Computed values

- GaAs(110), with one OH on each top Ga and one H on each top As, etch step *Ga + *OH + HF(g) + HF(g) → *Ga-F + HF(g) + H2O(g) (HF turning OH into H2O, with a second HF as the proton's relay), 1.35 nm² supercell: r2SCAN+rVV10 (remark: the surface is metastable, as it has a lower form) Ga-F separation at the saddle point (bond formed in the reaction) 3.08 Å, F-H separation at the saddle point (bond formed in the reaction) 1.25 Å, O-H separation at the saddle point (bond formed in the reaction) 1.06 Å, F-H distance at the transition state, a bond that the reaction breaks, shorter of two 1.05 Å, F-H interatomic distance at the saddle point, longer of two bonds the reaction breaks 1.32 Å, interatomic O-Ga distance in the activated complex (bond cleaved by the reaction) 1.91 Å